Computed values

Calculations on Ni_{Ti} in anatase TiO2 in I4_1/amd, #141 (charge +1, spin 1/2, about Cs symmetry, nucleus: Ti with 6 O at 1.87 to 2.39 Å, 2.39 Å from the atom with the most spin) with PBEsol on HSE06 geometries (remark: a lower, rearranged state exists) yield a net spin on the atom (in its Voronoi cell) of -0.007 electrons. Calculations on the F_{O}–In_{Hf} pair in monoclinic HfO2 in P2_1/c, #14 (charge +1, spin 1/2, on the O site with 3 Hf at a mean 2.08 Å, about C1 symmetry, nucleus: F with 2 Hf at 2.13 to 2.15 Å and 1 In at 2.38 Å, part of the defect, 2.8 Å from the atom with the most spin) with r2SCAN on HSE06 geometries yield a net spin on the atom (in its Voronoi cell) of 0.000 electrons. Calculations on Ag_{Si} in 3C-SiC (3C polytype, charge +1, spin 1, about C3v symmetry, nucleus: Si with 4 C at 1.88 to 1.89 Å, 1.88 Å from the atom with the most spin, mean of 3 alike) with r2SCAN on HSE06 geometries yield a net spin on the atom (in its Voronoi cell) of 0.001 electrons. Calculations on Ga on Si's site next to S on Si's site in diamond cubic Si in Fd-3m (charge 0, spin 1/2, about C3v symmetry, nucleus: Si with 3 Si at 2.35 Å and 1 S at 2.39 Å, with the most spin, mean of 3 alike) with PBEsol on HSE06 geometries (remark: probably depends on the cell's size) yield a net spin on the atom (in its Voronoi cell) of 0.088 electrons. With r2SCAN on HSE06 geometries, we obtain for Hg on Ge's site in diamond-cubic Ge in Fd-3m (at the measured lattice, charge 0, spin 1, about C3v symmetry, nucleus: Hg with 4 Ge at 2.50 to 2.57 Å, part of the defect and with the most spin) (remark: the ground state is unsure; probably depends on the cell's size; sensitive to the k-mesh) a net spin on the atom (in its Voronoi cell) of 0.171 electrons. Calculations on Pd_{Sn} in cassiterite (SnO2) (charge +1, spin 1/2, about C2v symmetry, nucleus: Sn with 6 O at 2.05 to 2.10 Å, 5.49 Å from the atom with the most spin, mean of 2 alike) with r2SCAN on HSE06 geometries yield a net spin on the atom (in its Voronoi cell) of -0.002 electrons. Calculations on the P_{Si}–Y_{Hf} pair in tetragonal HfSiO4 in I4_1/amd, #141 (charge +1, spin 1/2, about Cs symmetry, nucleus: O with 1 Si at 1.60 Å and 2 Hf at 2.13 to 2.29 Å, 2.67 Å from the atom with the most spin, mean of 2 alike) with r2SCAN on HSE06 geometries yield a net spin on the atom (in its Voronoi cell) of 0.058 electrons. Calculations on the Al_{Y}–Si_{Y} pair in cubic Y2O3 (charge 0, spin 1/2, on the Y site with 6 O at a mean 2.28 Å and the Y site with 6 O at a mean 2.28 Å, about C1 symmetry, nucleus: Si with 4 O at 1.66 to 1.69 Å, part of the defect, 3.81 Å from the atom with the most spin) with DFT-HSE06 (remark: this charge is never the stable one) yield a net spin on the atom (in its Voronoi cell) of 0.005 electrons, a net s spin on the atom (in its PAW sphere) of 0.002 electrons and a net p spin on the atom (in its PAW sphere) of 0.002 electrons. With r2SCAN on HSE06 geometries, we obtain for the La_{Al}–Zn_{Al} pair in alpha-Al2O3 (charge 0, spin 1/2, about C1 symmetry, nucleus: Al with 6 O at 1.85 to 1.98 Å, 1.85 Å from the atom with the most spin) a net spin on the atom (in its Voronoi cell) of -0.005 electrons. With DD-PBE0 on HSE06 geometries, we obtain for the Al_{Zr}–V_{O} pair in ordered Hf0.5Zr0.5O2 in Pc, #7 (polar orthorhombic phase, Hf and Zr in alternate (001) planes, charge 0, spin 1/2, on the O site with 2 Hf and 2 Zr at a mean 2.19 Å, about C1 symmetry, nucleus: Hf with 6 O at 2.03 to 2.25 Å, 3.44 Å from the atom with the most spin) a net spin on the atom (in its Voronoi cell) of 0.126 electrons. Calculations on Pt_{Ga} in ZB GaAs (charge 0, spin 3/2, about Td symmetry, nucleus: Ga with 4 As at 2.45 to 2.46 Å, 8.01 Å from the atom with the most spin, mean of 12 alike) with PBEsol on HSE06 geometries (remark: the ground state is unsure) yield a net spin on the atom (in its Voronoi cell) of 0.008 electrons. With DD-PBE0 on HSE06 geometries, we obtain for Hg_{Ge} in tetragonal GeO2 (charge -1, spin 1/2, about D2h symmetry, nucleus: Ge with 6 O at 1.86 to 1.91 Å, 5.77 Å from the atom with the most spin, mean of 2 alike) a net spin on the atom (in its Voronoi cell) of 0.000 electrons. Calculations on Hf on Al's site next to Y on Al's site in wurtzite AlN in P63mc (charge -1, spin 1, about Cs symmetry, nucleus: Y with 5 N at 2.18 to 2.97 Å, part of the defect, 2.92 Å from the atom with the most spin) with DD-PBE0 on HSE06 geometries yield a net spin on the atom (in its Voronoi cell) of 0.360 electrons. Calculations on a vanadium interstitial in zinc-blende Si0.5Ge0.5 (an ordered alloy, charge 0, spin 1/2, about C3v symmetry, nucleus: Si with 4 Ge at 2.40 Å, 9.93 Å from the atom with the most spin, mean of 3 alike) with PBEsol on HSE06 geometries (remark: the ground state is unsure) yield a net spin on the atom (in its Voronoi cell) of 0.001 electrons. With DFT-HSE06, we obtain for Os_{Ga} in zinc-blende GaP (charge 0, spin 1/2, about C3v symmetry, nucleus: P with 4 Ga at 2.36 Å, 6.0 Å from the atom with the most spin, mean of 3 alike) a net spin on the atom (in its Voronoi cell) of 0.019 electrons, a net s spin on the atom (in its PAW sphere) of 0.003 electrons and a net p spin on the atom (in its PAW sphere) of 0.009 electrons. Calculations on the Ge_{La}–N_{O} pair in hexagonal La2O3 in P-3m1, #164 (charge +3, spin 1/2, on the O site with 4 La at a mean 2.39 Å, about C1 symmetry, nucleus: La with 6 O at 2.29 to 2.76 Å and 1 N at 2.71 Å, 2.71 Å from the atom with the most spin) with DFT-HSE06 yield a net spin on the atom (in its Voronoi cell) of 0.003 electrons, a net p spin on the atom (in its PAW sphere) of 0.001 electrons and a net f spin on the atom (in its PAW sphere) of 0.001 electrons.